Computed values

Within r2SCAN+rVV10, a (0001)-oriented surface of BiHg<sub>3</sub>Se<sub>4</sub>Br (space group P6<sub>3</sub>mc, hexagonal) is found to have a surface energy σ of 0.23 J/m². Within PBEsol+DMFT at 600 K with a fixed double counting, paramagnetic, Heusler Co<sub>2</sub>TiAl (space group Fm-3m, cubic) (double counting: fixed, bands: pbesol, kelvin: 600) is found to have a computed paramagnetic-phase band gap from dynamical mean-field theory of 0.0 eV, a m*/m<sub>DFT</sub> from DMFT of 1.65, a Sommerfeld parameter γ per f.u. in dynamical mean-field theory (DMFT) of 17.8 mJ/(mol K²), a largest long-lived local moment along one axis in paramagnetic DMFT of 0.34 Bohr magnetons and a largest equal-time local moment ⟨m_z²⟩^(1/2) from dynamical mean-field theory (DMFT) of 1.58 Bohr magnetons. Within r2SCAN+rVV10, ZrZnBi<sub>2</sub> (space group I4/mcm, tetragonal) is found to have an enthalpy of formation of -0.09 eV per atom. Within r2SCAN+U, Li<sub>5</sub>Fe<sub>3</sub>(PO<sub>4</sub>)<sub>4</sub> (space group P2<sub>1</sub>/c, monoclinic) is found to have an enthalpy of formation of -2.39 eV per atom.